First-principles data

A 2D sheet of indium monosulfide (InS) (ε_biax = +0.75% in plane) was studied in PET-OMat-S (machine-learned potential), where its lowest zone-centre optic mode frequency (negative when imaginary) equals 40.79 cm^-1.
ordered Mg0.125Zn0.875S [Pm, No. 6] was studied in SevenNet-l3i5 (machine-learned potential), where its lowest zone-centre optic mode frequency (negative when imaginary) equals 53.73 cm^-1.
Within r²SCAN, GeSiO4 [Cmmm] (+2.25% shear strain between [001] and [100]) is found to have a lowest zone-centre optic mode frequency (negative when imaginary) of 194.4 cm^-1.
Within PBE+D3(BJ), tungsten disulphide (WS2) [P6_3/mmc, No. 194] (+0.5% (0001) biaxial strain) is found to have a lowest zone-centre optic mode frequency (negative when imaginary) of 29.63 cm^-1 and an average electronic part of the relative permittivity of 11.66. When unstrained WS2 (3R, R3m) is measured, the electronic permittivity is 6.8 (along c, from reflectance at 0.83 um, at liquid-nitrogen temperature).
HfZrNb2O8 [Cm, No. 8] was studied in MACE-MPA-0 (machine-learned potential), where its lowest zone-centre optic mode frequency (negative when imaginary) equals 67.15 cm^-1.
hcp copper [P6_3/mmc, No. 194] (+2% (11-20) biaxial strain) was studied in GFN1-xTB (tight binding), where its lowest zone-centre optic mode frequency (negative when imaginary) equals 54.16 cm^-1.
Within GGA-PBEsol, lanthanum lutetium oxide (LaLuO3) [P3m1, No. 156] is found to have a lowest zone-centre optic mode frequency (negative when imaginary) of 99.61 cm^-1, an average electronic part of the relative permittivity of 4.779, an orientationally averaged refractive index in the long-wavelength limit of 2.186 and an extraordinary minus ordinary refractive index of -0.034.
Within GGA-PBEsol, Zn2PdAl [F-43m, No. 216] is found to have a lowest zone-centre optic mode frequency (negative when imaginary) of 111.9 cm^-1.
ordered AlSe0.5S0.5 [P-6m2, No. 187] was studied in PBE+D3, where its lowest zone-centre optic mode frequency (negative when imaginary) equals 23.26 cm^-1.
Within MACE-MPA-0 (machine-learned potential), PdPtSi2 [Pmn2_1, No. 31] is found to have a lowest zone-centre optic mode frequency (negative when imaginary) of 47.47 cm^-1.
MnPt6Ni5 [P4/mmm, No. 123] was studied in PET-OMat-S (machine-learned potential), where its lowest zone-centre optic mode frequency (negative when imaginary) equals 37.85 cm^-1.
GaAl2P3 [Imm2] (on the lattice of GaAl2As3) was studied in GGA-PBEsol, where its lowest zone-centre optic mode frequency (negative when imaginary) equals 116.9 cm^-1.
BaPbZr2O6 [I-42m, No. 121] was studied in MACE-MPA-0 (machine-learned potential), where its lowest zone-centre optic mode frequency (negative when imaginary) equals -67.89 cm^-1.
Within GGA-PBEsol, trigonal tellurium [P3_121, No. 152] is found to have a lowest zone-centre optic mode frequency (negative when imaginary) of 80.25 cm^-1.
KNa2AgO2 [I4mm, No. 107] was studied in MACE-MPA-0+D3(BJ) (machine-learned potential), where its lowest zone-centre optic mode frequency (negative when imaginary) equals 94.97 cm^-1.
AgH4SbO4 [P2/m, No. 10] was studied in MACE-MPA-0+D3(BJ) (machine-learned potential), where its lowest zone-centre optic mode frequency (negative when imaginary) equals -162.7 cm^-1.
ditantalum silicide (Ta2Si) [Fm-3m, No. 225] was studied in rev-vdW-DF2, where its lowest zone-centre optic mode frequency (negative when imaginary) equals 116.3 cm^-1.
ordered HgS0.5Te0.5 [P6_3mc, No. 186] was studied in PBEsol+D3(BJ), where its lowest zone-centre optic mode frequency (negative when imaginary) equals 10.32 cm^-1.
Within PET-OMat-S (machine-learned potential), CuAu-ordered Ga0.5Al0.5As [P-4m2, No. 115] (uniaxially strained by +2% along [001], zero transverse strain) is found to have a lowest zone-centre optic mode frequency (negative when imaginary) of 89.49 cm^-1.
Within PET-OMat-S (machine-learned potential), TaW3 [Ama2, No. 40] is found to have a lowest zone-centre optic mode frequency (negative when imaginary) of 98.69 cm^-1.
Within GGA-PBE, Al5N2PAs2 [R3m, No. 160] is found to have a lowest zone-centre optic mode frequency (negative when imaginary) of 54.35 cm^-1.
Within EAM (force field), PdCo2 [P-3m1, No. 164] is found to have a lowest zone-centre optic mode frequency (negative when imaginary) of 92.12 cm^-1.
Within r²SCAN, tantalum mononitride (TaN) [P6_3/mmc, No. 194] is found to have a lowest zone-centre optic mode frequency (negative when imaginary) of 121.1 cm^-1.
Within PET-OMat-S (machine-learned potential), VPtSi [P-62m, No. 189] (remark: not the ground state) is found to have a lowest zone-centre optic mode frequency (negative when imaginary) of 91.75 cm^-1.